{"compound": "W (110), bare", "system": "reaction Mo(CO)6 → Mo(CO)5* + CO* at a full inhibitor layer of methanethiol (bound by MeSH → CH3S* + ½ H2; 8.1 per nm²), 1.48 nm² supercell, gas pressure 10 Pa", "method": "transition-state theory on r2SCAN+rVV10", "remark": "not checked against measurements; a higher saddle may lie on the way; from a constrained structure, not a true saddle; other bonds change too; the inhibitors move aside, over an unknown barrier; the top may be a constrained point on the way into the layer; with estimated vibrations", "log10 of the frequency factor for reaction of the adsorbed molecule in s⁻¹ at 250 °C": 10.0, "log10(k/s⁻¹) from the adsorbed state at 250 °C": -19.2}
{"compound": "dissociation of adsorbed SiCl2CH3 into adsorbed SiClCH3 and Cl on Ru(0001)", "method": "harmonic transition-state theory on RPBE//rev-vdW-DF2", "log10 of the forward rate constant in s⁻¹ at 200 °C": 11.1, "log10 of the forward rate constant in s⁻¹ at 300 °C": 11.3, "log10 of the forward rate constant in s⁻¹ at 400 °C": 11.5, "log₁₀(k_−1/s⁻¹), reverse step, per site with θ = 1 for each reacting adsorbate, T = 300 °C": 5.0}
{"compound": "gas-phase dissociative ionization e⁻ + Rh(MeCp)(C2H4)2 → Rh(C2H4)2⁺ + MeCp + 2 e⁻", "method": "B2GP-PLYP-D3(BJ)//ωB97X-D3(BJ)", "remark": "not checked against measurements; a ground state's spin is unsure", "thermodynamic energy threshold E_thr at 0 K [eV]": 10.68}
{"compound": "bare NiAl(110)", "system": "etch step CH3F(g) → CH3 (on 1 Al and 2 Ni) + F (on 1 Al) (CH3F breaking its C-F bond), 0.92 nm² cell", "method": "RPBE//r2SCAN+rVV10", "remark": "not checked against measurements", "adsorption energy of the reactant in the initial state, negative when bound [eV]": 0.15, "reaction energy with the separated reactants as the zero of energy [eV]": -0.76}
{"compound": "gaseous LaH(NHMe)2⁺", "system": "doublet, rearranged, cation of: hydridobis(methylamido)lanthanum", "method": "ωB97X-D3(BJ)", "ZPE correction [eV]": 3.251}
{"compound": "a (001) superlattice of rutile TiO2 and HfO2", "system": "1 and 1 cation planes in turn, stress-free, space group Cmm2", "method": "r2SCAN+rVV10", "remark": "not checked against measurements", "ECN of Ti": 5.1, "Δr_max(Ti) from the ideal site [Å]": 0.21, "Δr_max(O) from the ideal site [Å]": 0.07}
{"compound": "SiO2 (amorphous, 4.1 surface OH per nm²)", "system": "Zr atom (in ClZr; bonded to Cl, and to 3 O of the surface) of the adsorbed product of the step O-H* + (O)2ZrCl2* → (O)3ZrCl* + HCl (earlier: ZrCl4 binds at O-H and loses Cl as HCl, then the grafted group loses Cl as HCl to another O-H), surface concentration Γ = 0.69 nm⁻²", "method": "PBEsol ΔSCF on r2SCAN+rVV10 geometries", "remark": "its lab check passed, but had no case like this; one small patch, and a learned potential made the glass; the surface is metastable, as it has a lower form; its calibration, in a metal, may not carry over; the product may have lower forms; less sure for a transition metal in a compound", "Zr 3d5/2 XPS peak position on a binding-energy scale zeroed at the adsorbate-free surface's vacuum level and calibrated with one measured line [eV]": 188.11}
{"compound": "TiAl2", "space_group": "#65", "system": "hop of a host Ti atom into an adjacent Ti vacancy, 2.99 Å hop, jump vector (0.5, 0.19, 0) in fractional coordinates, a < b", "method": "r²SCAN", "remark": "not checked against measurements; not relaxed in its magnetic state", "migration energy Em [eV]": 2.42}
{"compound": "CH2OH–MoSi2(110) adsorption system (tetragonal substrate, molybdenum/silicon surface termination)", "method": "optB88-vdW//rev-vdW-DF2", "remark": "the same calculation in rev-vdW-DF2 missed its lab check", "formation energy referenced to gas-phase CH4, H2O and H2 [eV]": 0.93}
{"compound": "zinc-blende aluminum phosphide", "expt.": "thermal conductivity 90 W/(m K) (zincblende, 298 K)", "method": "HSE06 (partly with r2SCAN force constants) + Boltzmann transport (3- and 4-phonon and isotope scattering)", "remark": "only informally compared with measurements", "phonon heat conductivity at a temperature of 200 K [W/(m K)]": 191, "phonon heat conductivity at a temperature of 300 K [W/(m K)]": 105, "phonon heat conductivity at a temperature of 400 K [W/(m K)]": 72.1, "phonon heat conductivity at a temperature of 600 K [W/(m K)]": 43.6}
{"compound": "surface reaction between Al(CH3)2* and MoCl5* giving Al(CH3)2Cl* and MoCl4* on molybdenum (111)", "method": "rev-vdW-DF2", "remark": "this method missed its lab check; a lower minimum lies just before the saddle; no saddle was found on the path; further bonds break past the saddle; the top lies below the separated reactants or products", "ΔE_max of the proposed path vs. separately adsorbed reactants [eV]": -0.16}
{"compound": "AlN with dual cation substitution by Ca (12.5%) and Hf (12.5%) in the layered-hexagonal (h-BN-type) phase, layers held planar", "system": "unstressed, disorder represented by a single Al36Ca6Hf6N48 quasirandom cell", "method": "HSE06 on r2SCAN+rVV10 geometries", "remark": "not checked against measurements", "VBM relative to wurtzite, aligned at the anions [eV]": 0.42, "CBO with respect to the wurtzite phase (anion-aligned, positive if higher than in wurtzite) [eV]": 0.12}
{"compound": "beta-silicon nitride", "system": "Al_i, each chemical potential set to the energy per atom of the pure element", "method": "r2SCAN with HSE06 band edges", "remark": "a lower state may be missing; not checked against measurements", "formation energy (EF = Eg/2) [eV]": 4.28, "stable charge state q at midgap EF [e]": 1}
{"compound": "Br loss from SiBr2Cl* to give SiBrCl* and Br* on the Si-terminated (210) facet of TiSi (axis convention b < c < a)", "method": "harmonic transition-state theory on rev-vdW-DF2", "remark": "this method missed its lab check on barriers", "log10 of the forward rate constant in s⁻¹ at 200 °C": 11.8, "log10 of the forward rate constant in s⁻¹ at 300 °C": 12.0, "log10 of the forward rate constant in s⁻¹ at 400 °C": 12.1, "log₁₀(k_−1/s⁻¹), reverse step, per site with θ = 1 for each reacting adsorbate, T = 300 °C": 10.4}
{"compound": "gas-phase reaction RuI2 → RuI + I", "method": "r2SCAN-D4//PBE0-D3(BJ)", "remark": "not checked against measurements; spin-orbit coupling is treated only roughly", "enthalpy of bond dissociation at 298 K [kJ/mol]": 287.4}
{"compound": "defect-free Si-O bonding site near the interface of an a-SiO2 film on a-InGaZnO4 (model 2)", "system": "2.1 Å into the amorphous SiO2 from interface 1, total charge 0, reaction: Si-O + H2 → Si-H + H-O", "method": "HSE06 + transition-state theory with a kT/h prefactor", "remark": "one path at one site in one model; may include a change elsewhere in the stack; the reactants have a lower arrangement; not checked against measurements", "log10 kf (kf in s⁻¹, ZPE-corrected) at 125 °C": -19.1, "log10 kf (kf in s⁻¹, ZPE-corrected) at 400 °C": -5.8}